First-principles data

| formula | case | functional | C 2p share of the extra electron's orbital in the relaxed anion [%] | O 2p share of the extra electron's orbital in the relaxed anion [%] | F 2p share of the extra electron's orbital in the relaxed anion [%] | root-mean-square radius of the extra electron's orbital in the relaxed anion [Å] |
|---|---|---|---|---|---|---|
| gaseous GeCl3(hfac) | name: trichloro(hexafluoroacetylacetonato)germane | ωB97M-V//ωB97X-D3(BJ) | 66 | 24 | 5 | 1.9 |